Simulation summary

PdRh9Fe2 (space group P4/mmm, no. 123) by r²SCAN with spin–orbit coupling => magnetocrystalline anisotropy energy per unit volume -0.37 MJ/m³, magnetocrystalline anisotropy energy -0.19 meV per magnetic atom
Sr4IrZn (space group C2/c), 193Ir Mössbauer spectrum by r2SCAN meta-GGA => Mössbauer quadrupole splitting of iridium -2.77 mm/s, principal EFG component V_zz at the Ir site -17.9 ×10²¹ V/m², quadrupole asymmetry parameter for iridium 0.02
LaAuO3 (space group P21/m) by r2SCAN meta-GGA => principal EFG component V_zz at the Au site 18.5 ×10²¹ V/m², quadrupole asymmetry parameter for gold 0.66
m-lanthanum vanadate, vanadium self-interstitial by r²SCAN with HSE06 band edges => E_c − ε(-1/0) 0.73 eV
HgAgRb2Cl6 (space group P2_1/c, no. 14) by r²SCAN+rVV10 => principal EFG component V_zz at the Ag site -2.24 ×10²¹ V/m², quadrupole asymmetry parameter for silver 0.11
Ga2FeMg6 (space group P-62m, no. 189) by r²SCAN with spin–orbit coupling => magnetocrystalline anisotropy energy per unit volume 0.15 MJ/m³, magnetocrystalline anisotropy energy 0.16 meV per magnetic atom
Ni9Fe2V (space group P4/mmm, no. 123) by r²SCAN with spin–orbit coupling => m_orb(Fe) for M ∥ c 0.054 μB, orbital magnetic moment of iron with spins along the a axis 0.054 μB
Ge3As2Te6 (space group R3m, no. 160), mobile electrons by HSE06 with spin–orbit coupling => Seebeck coefficient at 900 K and a carrier concentration of 1e+19 cm⁻³ 18 uV/K, Seebeck coefficient at 900 K and a carrier concentration of 1e+20 cm⁻³ 2 uV/K, Seebeck coefficient at 900 K and a carrier concentration of 1e+21 cm⁻³ -65 uV/K
AuCu2SiSe4 (space group I-42m, no. 121) by r2SCAN meta-GGA => principal EFG component V_zz at the Au site 10.1 ×10²¹ V/m², quadrupole asymmetry parameter for gold 0.00
CrCsP2S7 (space group C2, no. 5) by r²SCAN with spin–orbit coupling => orbital moment μ_L of Cr for spins parallel to [1 0 0.44] -0.018 μB, orbital magnetic moment of chromium with spins along the b axis -0.017 μB
AuAgO2 (space group P2_1/c, no. 14), Gd atom occupying an Ag lattice site, in equilibrium with the host's decomposition products by r²SCAN with HSE06 band edges (remark: further charges may be stable) => formation energy (E_F = E_g/2) 2.74 eV
MnZrSi (space group P4/nmm, no. 129) by r²SCAN with spin–orbit coupling => m_orb(Mn) for M ∥ c 0.009 μB, orbital magnetic moment of manganese with spins along the a axis 0.015 μB